First-principles data

Q: What does MS-B86bl give for Bi2SbS [R-3m]?
A: The volume is 28.4 Å³/atom.

Q: What does GGA-PBEsol give for TlSnI3 [R-3]?
A: The volume is 43.6 Å³/atom.